According to r2SCAN, NbK3Se2Te2 (Fmm2) has a calculated E_gap of 1.54 eV.

According to PBEsol, TiWAl6 (C2/m) (-0.5% uniaxial strain along [100]) has a V/N of 15.0 A^3/atom.